crystal; symmetry; case; theory; remark; result
VC; Fm-3m; B trapped at a vacancy of V, B next to 4 C, host C displaced off the lattice sites; r2SCAN; "run without spin, though r2SCAN would give the crystal moments; rough, from a coarse k-mesh"; relaxation volume ΔV_rel 0.1 Å^3
Sb2Te3; R-3m; tetradymite structure, tensile loading in the [0001] direction, all other stress components relaxed to zero; r²SCAN+rVV10; -; "d(Sb–Te) of the most stretched bond at tensile strain ε = 10% 3.182 Å; d(Sb–Te) of the most stretched bond at tensile strain ε = 12.5% 3.183 Å; d(Sb–Te) of the most stretched bond at tensile strain ε = 15% 3.182 Å"
borosilicate glass (BSG) with 4 B atoms per 15 Si atoms (Si30B8O72 cell); -; one CO2 molecule, lowest-energy site in one cell, centered 2.8 Å from the nearest atom of the pristine glass, shortest contact C–O 2.84 Å; r²SCAN on r²SCAN+rVV10 geometries; "not checked against measurements; the glass is a bond-switching model"; solution energy (relative to the free gas, negative if bound) -0.23 eV
monoclinic HfO2; P21/c; tantalum substituting for hafnium neighboring aluminum substituting for hafnium, charge 0, atom: Ta with 7 O at 1.95 to 2.26 Å, part of the defect; r2SCAN; -; Ta Bader charge q (ground state) 2.93 e
amorphous In-Ga oxide (In:Ga = 3:1); -; "O atom (bonded to 2 In and 2 Ga; 2.99 Å from the defect) at an O vacancy holding two H (charge 0; as two H on metals; the missing O was bonded to 2 In and 2 Ga; nearest metals Ga at 1.8 Å, In at 2.3 Å, Ga at 2.5 Å, In at 2.6 Å and Ga at 3.5 Å)"; r2SCAN; "not checked against measurements; a learned potential made the glass; with the core hole its sign may differ"; "initial-state chemical shift of the O 1s binding energy from its mean in the defect-free film 0.27 eV; O 1s binding energy shift without final-state effects, relative to the same atom in the absence of the defect 0.02 eV"
Ruddlesden-Popper phase Ba5Hf4O13; -; stress-free I4/mmm structure, axes of the undistorted Ruddlesden-Popper cell, a ≤ b; PBEsol on r²SCAN+rVV10 geometries; this method missed its lab check; "ε_∞ along a 4.61; optical dielectric constant along the b axis 4.61; high-frequency dielectric constant along c 4.63"
Ge(110) with one H on every top Ge atom after H→Br exchange of 6.6 per nm²; -; reaction H(surface) + 1/2 Br2(g) → Br(surface) + 1/2 H2(g), surface unit cell of 1.36 nm²; HSE06//r²SCAN+rVV10; r2SCAN+rVV10 missed its lab check on metals; cumulative average reaction energy up to this coverage, starting from zero -0.99 eV
amorphous ZrO2 on amorphous Al2O3; -; "Zr atom (bonded to 5 O at 2.02 to 2.13 Å; 3.6 Å from the defect's centre; 0.8 Å into the amorphous ZrO2 from the interface) at an O vacancy (charge 0; 4.1 Å into the amorphous ZrO2 from the interface) in a stack"; HSE06; "one small model of the interface; includes a wider rearrangement of the stack"; ground-state IAO charge of Zr 1.68 e
bare Au(111) substrate; -; ordered monolayer of the alcohol C10H5F17O (R-OH → RO* + ½ H2, R = 1H,1H,2H,2H-perfluorodecyl); BEEF-vdW on rev-vdW-DF2 geometries; "this kind of calculation missed its lab check; without the herringbone reconstruction"; surface coverage that minimizes the energy per molecule (out of 2.29, 2.75 and 3.43) 3.43 molecules/nm²
HfZrO4; Pc; titanium substituting for hafnium neighboring fluorine substituting for oxygen, polar orthorhombic phase, Hf and Zr in alternate (001) planes, charge 0, spin 1/2, on the O site with 2 Hf and 1 Zr at a mean 2.11 Å, about C1 symmetry, nucleus: O with 1 Ti at 2.10 Å, 1 Hf at 2.11 Å and 2 Zr at 2.14 to 2.24 Å, 2.1 Å from the atom with the most spin; r²SCAN on HSE06 geometries; in a test radical the isotropic part was over 25% off the all-electron value; "Fermi contact hyperfine coupling a_iso of ¹⁷O -0.86 MHz; anisotropic ¹⁷O hyperfine coupling constant b (A∥ = a + 2b) -3.19 MHz"
decomposition of H2O* into OH* and H* over Ir(111) with MeCp preadsorbed at 1.9 × 10¹⁴ cm⁻²; -; 1.61 nm² surface supercell; r²SCAN+rVV10//rev-vdW-DF2; not checked against measurements; energy change of the surface reaction, each species adsorbed on its own -0.02 eV
otherwise clean Si(001)-2×1; -; reaction F* + H* → HF(g) (recombinative desorption) at facing atoms of two dimer rows (Si-F and Si-H), 2.36 nm² cell; HSE06-D3(BJ)//r²SCAN+rVV10; "not checked against measurements; a state with two lone dangling bonds may have a lower, spin-polarized form"; "reaction energy ΔE_r to the isolated products 2.63 eV; reaction energy with products still adsorbed 2.29 eV; E_des of the gaseous product 0.34 eV"
protolysis of Rh(MeCp)(C6H8) with CH3SH in the gas phase, yielding Rh(CH3S)(C6H8) + MeCpH; -; MeCpH: 1-methylcyclopentadiene, chd: 1,3-cyclohexadiene; ωB97M-V//ωB97X-D3(BJ); this method missed its lab check on transition metals' reaction enthalpies; "heat of reaction ΔH at 298 K 127.0 kJ mol⁻¹; Gibbs free energy of reaction at 100 °C and 1 bar 119.6 kJ mol⁻¹; Gibbs free energy of reaction at 200 °C and 1 bar 117.7 kJ mol⁻¹; Gibbs free energy of reaction at 300 °C and 1 bar 115.8 kJ mol⁻¹; Gibbs free energy of reaction at 400 °C and 1 bar 114.1 kJ mol⁻¹"
ZnTe; -; hydrogen interstitial, total magnetic moment 1 μB for q = 0 and 0 μB for q = -1; DD-r²SCAN; "one charge is never the lowest (negative U); from an extrapolated curve; such values missed their lab check"; Franck–Condon energy E_FC in final charge state 0, from the ground-state geometry of initial charge state -1 1.03 eV
amorphous In-Ga-O with In:Ga = 1:5; -; "O atom (bonded to 1 In and 2 Ga; 2.69 Å from the defect) at an O vacancy holding one H (charge +1; as H on metal; the missing O was bonded to 3 Ga; nearest metals Ga at 1.9 Å, Ga at 2.2 Å, Ga at 2.5 Å, Ga at 3.4 Å and Ga at 3.4 Å)"; r2SCAN; "such values missed their lab check; a learned potential made the glass; includes a lasting rearrangement of the glass"; "C_Q (e²qQ/h) of ¹⁷O 3.53 MHz; quadrupolar asymmetry parameter η_Q 0.78"
bare Rh(111); -; "gain peak (mostly the C-H stretch of CH3 bonded to N; the lower in wavenumber of 2 such) in the infrared difference spectrum (after less before, reacting groups only, field normal to the surface, 20 cm-1 line width) of the step SiMe3(NMe2) → SiMe3* + NMe2*, 1.0 nm² cell"; r²SCAN+rVV10; "not checked against measurements; the product may have lower forms"; IR intensity gained per cell (single-line equivalent at equal height) 1.6 km/mol
4H-SiC; -; oxygen interstitial neighboring a carbon self-interstitial, total magnetic moment 1 μB for q = +1 and 0 μB for q = 0; HSE06; such barriers missed their lab check, and real ones can be far lower; Marcus hole-capture barrier, q = 0 0.54 eV
bixbyite In2O3; Ia-3; As on O's site, net spin 1 μB at charge +2 and 0 μB at charge +1; HSE06; "it has rearranged away from the named sites; one charge is never the lowest (negative U); the host also self-traps holes; such barriers missed their lab check, and real ones can be far lower"; "classical hole capture barrier at charge +1 from the configuration coordinate diagram 0.23 eV; Marcus hole-capture barrier, q = +1 0.17 eV"
bixbyite Y2O3; -; silicon substituting for yttrium neighboring nitrogen substituting for oxygen, charge -1, spin 1/2, on the Y site with 6 O at a mean 2.28 Å, about C1 symmetry, nucleus: N with 1 Si at 1.74 Å and 3 Y at 2.41 to 2.47 Å, part of the defect, 4.38 Å from the atom with the most spin; HSE06; this charge is never the stable one; "¹⁴N A-tensor eigenvalue of smallest magnitude 0.87 MHz; intermediate-magnitude principal value of the ¹⁴N hyperfine tensor 0.90 MHz; A(¹⁴N) principal value (largest in magnitude) 1.15 MHz; core spin-polarisation contribution to the ¹⁴N Fermi contact term -0.02 MHz"
initially bare W(110), after adsorbing 10.6 I per nm²; -; removal of one surface atom as WI2(g), 0.85 nm² cell; rev-vdW-DF2//r²SCAN+rVV10; "not checked against measurements; a rebuilt layer, which a real surface needn't reach; an upper bound"; ΔE_removal at the most favorable site found, with any ligands drawn from the surface 3.78 eV
adsorption structure of CF on bare, non-hydroxylated m-ZrO2(-111); -; coverage 0.75 per nm², reacted: split into C (on O and Zr) and F (on Zr), 1 C-F bond opened; rev-vdW-DF2//r²SCAN+rVV10; "not checked against measurements; other products may be lower"; adsorption energy of the reacted state relative to the gas-phase molecule (negative if exothermic) -3.85 eV
GaAs; -; ruthenium interstitial, total magnetic moment 1 μB for q = +1 and 2 μB for q = 0; DD-r²SCAN; "the carrier changes its orbital on the way; from an extrapolated curve; such barriers missed their lab check, and real ones can be far lower"; classical hole capture barrier at charge 0 from the configuration coordinate diagram 0.17 eV
aqueous hydrolysis of the Si–H bond of Si(OSiH3)(SiH3)2–H with the help of NH3 (Si native oxide model cluster); -; 3 extra explicit H2O, [etchant] = 1 M, associative pathway; ωB97M-V/SMD//B3LYP-D4; this method missed its lab check; "Gibbs free energy of the reactant complex relative to the separated reactants at 25 °C 30.6 kJ mol⁻¹; Gibbs free energy difference ΔG at 25 °C of transition state 1 (Si-O formation accompanied by H transfer) with respect to the sum of the isolated reactants 45.9 kJ mol⁻¹; ΔG_IM relative to the sum of the isolated reactants (adduct intermediate, T = 25 °C) 38.1 kJ mol⁻¹; Gibbs free energy of TS2 (Si–H bond cleavage with H transfer) relative to the separated reactants at 25 °C 67.4 kJ mol⁻¹; Gibbs free energy of the product complex relative to the separated reactants at 25 °C -57.0 kJ mol⁻¹"
isolated Co atom dissolved in compacted a-SiO2; -; average of the lowest-energy sites of the cells; r2SCAN; "not checked against measurements; the glass is a bond-switching model; charge or spin leaves the guest in some cells; inside a band"; (3+/2+) level relative to the valence band maximum -1.00 eV